NbNO (space group I4₁md, No. 109), (001) biaxial strain, ε = +1.5% | PBEsol | (001) out-of-plane strain -2.062 %
TiVO₄ (space group I-4m2, No. 119), (001) biaxial strain, ε = +0.75% | LDA | (001) out-of-plane strain -1.224 %
gamma-SnF₂, (001) biaxial strain, ε = -1% | PBEsol | (001) out-of-plane strain 0.579 %
Pb₂ZrTaO₆ (space group P4/mmm, No. 123), (001) biaxial strain, ε = -2.25% | r2SCAN | (001) out-of-plane strain 1.540 %
Pb3Ti2SnO9 (space group P4mm), -0.8% biaxial strain in the (001) plane | r2SCAN | (001) out-of-plane strain 2.457 %
In₂Ga₅N₇ (space group I-4m2, No. 119), (001) biaxial strain, ε = -1.6% | PBEsol | (001) out-of-plane strain 1.775 %
alpha-SnO (space group P4/nmm), -3.6% biaxial strain in the (001) plane | PBE+D3(BJ) | (001) out-of-plane strain 1.910 %
MgZnO2 (space group P-4m2), +1% biaxial strain in the (001) plane | PBE | (001) out-of-plane strain -1.545 %
Cd₂ZnS₂Se (space group I-4m2, No. 119), (001) biaxial strain, ε = +0.5% | PBEsol | (001) out-of-plane strain -0.690 %
La₂Sc₂SnSi (space group I4mm, No. 107), (001) biaxial strain, ε = -0.5% | PBEsol | (001) out-of-plane strain 0.318 %
TiNbCo₆ (space group P4/mmm, No. 123), (001) biaxial strain, ε = +0.75% | r2SCAN | (001) out-of-plane strain -0.756 %
YInN2 (space group P4/nmm), -0.75% biaxial strain in the (001) plane | PBE | (001) out-of-plane strain 0.600 %